## PtRuNiTa [Pmmm]
DFT-r2SCAN results
mean Bader charge (Ta): 1.57 e
mean Bader charge (Ni): -0.06 e
mean Bader charge (Ru): -0.43 e
mean Bader charge (Pt): -1.07 e

## Al₄PdTi₃ [P4/mmm]
DFT-r2SCAN results
mean Bader charge (Ti): 0.77 e
mean Bader charge (Pd): -1.79 e
mean Bader charge (Al): -0.13 e